Computed values

Compound; Symmetry; Theory; Result
OsRb2Cl5F; I4mm; r²SCAN+rVV10; "NN Os–F separation 1.92 angstrom; NN Os–Cl separation 2.29 angstrom; NN Rb–Cl separation 3.41 angstrom"
Y2Ni2In; P4/mbm; DFT-r2SCAN; "NN Ni–Ni separation 2.43 angstrom; NN Y–Ni separation 2.82 angstrom; NN Ni–In separation 2.95 angstrom"
Mn5MgO7F; R3m; r²SCAN+U; "NN Mg–F separation 1.93 angstrom; NN Mn–O separation 1.95 angstrom"
SnAu3Ba3; C2/m; DFT-r2SCAN; "NN Au–Sn separation 2.76 angstrom; NN Au–Au separation 3.00 angstrom; NN Ba–Au separation 3.34 angstrom"
HgK6O2; P-31m; r²SCAN+rVV10; "NN K–O separation 2.60 angstrom; NN K–Hg separation 3.62 angstrom"
MgAg3Zn8; P3m1; DFT-r2SCAN; "NN Zn–Zn separation 2.47 angstrom; NN Ag–Zn separation 2.92 angstrom; NN Mg–Zn separation 2.95 angstrom"
AuIrMg2; P4/mmm; DFT-r2SCAN; "NN Mg–Ir separation 2.69 angstrom; NN Mg–Au separation 2.80 angstrom"
VCoCsF6; P-1; r²SCAN+U; "NN V–F separation 1.91 angstrom; NN Co–F separation 1.99 angstrom; NN Cs–F separation 3.11 angstrom"
MnGe2Te2F2; P-4m2; DFT-r2SCAN; "NN Ge–F separation 2.39 angstrom; NN Mn–Te separation 2.71 angstrom"
RuCoBaO5; P-1; r²SCAN+U; "NN Co–O separation 1.84 angstrom; NN Ru–O separation 1.92 angstrom; NN Ba–O separation 2.67 angstrom"
SrCa2Pd2Pt7; R-3m; DFT-r2SCAN; "NN Pt–Pt separation 2.67 angstrom; NN Pd–Pt separation 2.71 angstrom; NN Ca–Pt separation 3.08 angstrom; NN Sr–Pd separation 3.12 angstrom"
NiV3Nb2; P6_3/mmc; DFT-r2SCAN; "NN V–V separation 2.41 angstrom; NN V–Ni separation 2.52 angstrom; NN Nb–Ni separation 2.89 angstrom"